LAK on r²SCAN geometries predicts that an In atom (bonded to 4 O; to 5 O without the defect; 2.54 Å from the defect) at interstitial H (charge -1; as H on metal; nearest metals Ga at 1.6 Å, Ga at 2.3 Å, In at 2.5 Å, Ga at 3.0 Å and Ga at 3.2 Å) in amorphous InGaZnO4 (cooled at 270 K/ps) (remark: such values missed their lab check, which had only other elements; a learned potential made the glass; usually not the lowest form at this charge) has a C_Q(¹¹⁵In) of 200 MHz.

HSE06 on r²SCAN geometries predicts that an In atom (with a share of the trapped electrons; neighbours O at 2.12, 2.23 and 2.30 Å; nearest metal In at 2.99 Å; 3.58 Å from the defect) at an O vacancy holding one H (charge -1; as H on metal; the missing O was bonded to 1 In, 1 Ga and 2 Zn; nearest metals Ga at 1.7 Å, Zn at 2.1 Å, In at 2.5 Å, Zn at 2.9 Å and Zn at 3.5 Å) in amorphous 4:2:3 indium-gallium-zinc oxide (remark: such values missed their lab check, which had only other elements; a learned potential made the glass; it may ionize in a larger cell; metals trap two of the electrons, and in HSE06 such forms are almost never as stable as charge +1) has a C_Q(¹¹⁵In) of 312 MHz and an electric field gradient asymmetry parameter of 0.12.

LAK on r²SCAN geometries gives an In atom (bonded to 7 O; to 6 O without the defect; 2.75 Å from the defect) at interstitial H (charge +1; as a hydroxyl; nearest metals In at 2.5 Å, In at 2.7 Å, In at 2.7 Å, In at 2.7 Å and Zn at 2.7 Å) in amorphous 2:2:1 indium-gallium-zinc oxide (remark: such values missed their lab check, which had only other elements; a learned potential made the glass; includes a lasting rearrangement of the glass; the sign means little, as η is near 1) a C_Q(¹¹⁵In) of 115 MHz.

DFT (r2SCAN) predicts that an In atom (bonded to 5 O; 3.22 Å from the defect) at an O vacancy holding two H (charge 0; as two H on metals; the missing O was bonded to 4 In; nearest metals In at 2.3 Å, In at 2.6 Å, In at 2.6 Å, In at 2.8 Å and Zn at 3.0 Å) in a-InZnO (In:Zn = 1:2) (remark: such values missed their lab check, which had only other elements; a learned potential made the glass) has a C_Q(¹¹⁵In) of -284 MHz and an electric field gradient asymmetry parameter of 0.69.

DFT (r2SCAN) predicts that an In atom (bonded to 6 O; 3.57 Å from the defect) at an O vacancy (charge 0; the missing O was bonded to 2 In and 1 Ga; nearest metals Ga at 1.8 Å, In at 2.1 Å, In at 2.6 Å, In at 3.1 Å and In at 3.2 Å) in amorphous 10:1:1 indium-gallium-zinc oxide (remark: such values missed their lab check, which had only other elements; a learned potential made the glass; it may ionize in a larger cell) has a C_Q(¹¹⁵In) of -204 MHz and an electric field gradient asymmetry parameter of 0.74.

HSE06 on r²SCAN geometries gives an In atom (bonded to 6 O; 2.73 Å from the defect) at interstitial H (charge -1; as a hydroxyl; nearest metals Ga at 2.5 Å, Zn at 2.7 Å, In at 2.7 Å, Zn at 3.1 Å and In at 3.2 Å) in amorphous 4:1:1 indium-gallium-zinc oxide (remark: such values missed their lab check, which had only other elements; a learned potential made the glass; it may ionize in a larger cell; metals trap two of the electrons, and in HSE06 such forms are almost never as stable as charge +1) a C_Q(¹¹⁵In) of -282 MHz.

LAK on r²SCAN geometries gives an In atom (bonded to 6 O; 3.54 Å from the defect) at interstitial H (charge -1; as a hydroxyl; nearest metals In at 2.6 Å, In at 2.7 Å, In at 3.0 Å, In at 3.2 Å and In at 3.2 Å) in non-crystalline In2O3 (remark: such values missed their lab check, which had only other elements; a learned potential made the glass; it may ionize in a larger cell; metals trap two of the electrons, and in HSE06 such forms are almost never as stable as charge +1; includes a lasting rearrangement of the glass; the sign means little, as η is near 1) a C_Q(¹¹⁵In) of 185 MHz.

DFT (r2SCAN) gives an In atom (bonded to 5 O; 4.00 Å from the defect) at an O vacancy holding one H (charge -1; as H on metal; the missing O was bonded to 1 In, 1 Ga and 1 Zn; nearest metals Ga at 1.8 Å, Zn at 2.1 Å, In at 2.7 Å, In at 3.0 Å and Zn at 3.0 Å) in amorphous 5:1:6 indium-gallium-zinc oxide (remark: such values missed their lab check, which had only other elements; a learned potential made the glass; it may ionize in a larger cell; metals trap two of the electrons, and in HSE06 such forms are almost never as stable as charge +1; includes a lasting rearrangement of the glass) a C_Q(¹¹⁵In) of 298 MHz and an electric field gradient asymmetry parameter of 0.87.

DFT (r2SCAN) predicts that an In atom (with a share of the trapped electrons; neighbours O at 2.05, 2.23, 2.37 and 2.63 Å; nearest metal In at 2.90 Å; 1.44 Å from the defect) at an O vacancy holding one H (charge -1; as H on metal; the missing O was bonded to 2 In and 1 Ga; nearest metals In at 1.4 Å, In at 1.8 Å, Ga at 2.3 Å, Zn at 3.4 Å and Zn at 3.4 Å) in amorphous 1:3:2 indium-gallium-zinc oxide (remark: such values missed their lab check, which had only other elements; a learned potential made the glass; metals trap two of the electrons, and in HSE06 such forms are almost never as stable as charge +1) has a C_Q(¹¹⁵In) of -423 MHz and an electric field gradient asymmetry parameter of 0.35.

LAK on r²SCAN geometries predicts that an In atom (bonded to 6 O at 2.13 to 2.27 Å) in amorphous 3:1:2 indium-gallium-zinc oxide (non-defective cell, melt-quench realization 2) (remark: such values missed their lab check, which had only other elements; a learned potential made the glass) has a C_Q(¹¹⁵In) of -139 MHz.

HSE06 on r²SCAN geometries predicts that an In atom (bonded to 5 O at 2.08 to 2.24 Å) (the lower in coupling of 2 such) in amorphous In-Zn oxide (In:Zn = 5:1) (defect-free, quenched sample 2) (remark: such values missed their lab check, which had only other elements; a learned potential made the glass) has a C_Q(¹¹⁵In) of 257 MHz.

LAK on r²SCAN geometries gives an In atom (bonded to 6 O; 2.74 Å from the defect) at interstitial H (charge +1; as a hydroxyl; nearest metals Ga at 2.5 Å, In at 2.7 Å, Ga at 2.9 Å, Ga at 3.2 Å and In at 3.2 Å) in a-InGaO (In:Ga = 3:1) (remark: such values missed their lab check, which had only other elements; a learned potential made the glass) a C_Q(¹¹⁵In) of -170 MHz.

DFT (r2SCAN) predicts that an In atom (bonded to 6 O; 3.40 Å from the defect) at an O vacancy holding two H (charge 0; as two H on metals; the missing O was bonded to 2 In and 1 Zn; nearest metals In at 2.1 Å, In at 2.1 Å, Zn at 2.2 Å, In at 3.2 Å and Zn at 3.2 Å) in amorphous 5:1:3 indium-gallium-zinc oxide (remark: such values missed their lab check, which had only other elements; a learned potential made the glass; the sign means little, as η is near 1) has a C_Q(¹¹⁵In) of -142 MHz and an electric field gradient asymmetry parameter of 0.97.

HSE06 on r²SCAN geometries predicts that an In atom (bonded to 5 O; to 6 O without the defect; 3.41 Å from the defect) at an O vacancy holding one H (charge -1; as H on metal; the missing O was bonded to 2 In and 1 Ga; nearest metals In at 1.9 Å, Ga at 2.1 Å, In at 2.3 Å, Zn at 2.7 Å and Zn at 3.2 Å) in amorphous In-Ga-Zn oxide (In:Ga:Zn = 2:1:1) (remark: such values missed their lab check, which had only other elements; a learned potential made the glass; it may ionize in a larger cell; metals trap two of the electrons, and in HSE06 such forms are almost never as stable as charge +1) has a C_Q(¹¹⁵In) of -283 MHz.

HSE06 on r²SCAN geometries gives an In atom (bonded to 5 O at 2.07 to 2.27 Å) in amorphous 1:1:2 indium-gallium-zinc oxide (non-defective cell, melt-quench realization 5) (remark: such values missed their lab check, which had only other elements; a learned potential made the glass) a C_Q(¹¹⁵In) of -192 MHz.

DFT (r2SCAN) gives an In atom (bonded to 5 O and 1 H; to 5 O without the defect; 2.09 Å from the defect) at interstitial H (charge -1; as H on metal; nearest metals In at 1.9 Å, In at 2.1 Å, In at 3.6 Å, In at 3.7 Å and In at 3.8 Å) in a-InZnO (In:Zn = 2:1) (remark: such values missed their lab check, which had only other elements; a learned potential made the glass; usually not the lowest form at this charge) a C_Q(¹¹⁵In) of -137 MHz and an electric field gradient asymmetry parameter of 0.36.

HSE06 on r²SCAN geometries gives an In atom (bonded to 6 O; 3.94 Å from the defect) at an O vacancy (charge 0; the missing O was bonded to 2 In and 3 Zn; nearest metals Zn at 1.7 Å, In at 2.0 Å, Zn at 2.2 Å, Zn at 2.6 Å and In at 2.6 Å) in a-InZnO (In:Zn = 1:1) (remark: such values missed their lab check, which had only other elements; a learned potential made the glass) a C_Q(¹¹⁵In) of 144 MHz.

DFT (r2SCAN) gives an In atom (bonded to 5 O; to 6 O without the defect; 2.99 Å from the defect) at interstitial H (charge -1; as a hydroxyl; nearest metals Ga at 2.5 Å, In at 2.6 Å, In at 2.8 Å, In at 2.9 Å and In at 3.0 Å) in amorphous In-Ga oxide (In:Ga = 1:1) (remark: such values missed their lab check, which had only other elements; a learned potential made the glass; metals trap two of the electrons, and in HSE06 such forms are almost never as stable as charge +1; includes a lasting rearrangement of the glass) a C_Q(¹¹⁵In) of 286 MHz and an electric field gradient asymmetry parameter of 0.65.